compound, space group, method, result
TlGaUCl6, P-31c, r2SCAN+U, number of 6d electrons per uranium atom in filled states 2.1; number of 5f electrons per uranium atom in filled states 2.7; mean energy of the filled uranium 5f states measured from the valence band edge -1.13 eV; number of 3p electrons per chlorine atom in filled states 5.3; mean energy of the filled chlorine 3p states measured from the valence band edge -2.85 eV
Pd5Cu, #12, r2SCAN, mean atomic volume 14.5 Å³/atom
C20H30Se, #5, r2SCAN+rVV10, m_h* along a 32 m_0
CaNiGeH, #129, r2SCAN, density of states at the Fermi level 0.32 per eV per atom